Task: estimate the DFT (r2SCAN) result for Sn at the fcc Rh Σ7 (321)[-111] symmetric tilt GB (substituting for Rh 1.4 Å from the boundary plane, one solute atom per 0.81 nm²) (remark: this method missed its lab check).
Answer: energy of the segregated solute minus that of the solute on a substitutional site in bulk Rh -0.16 eV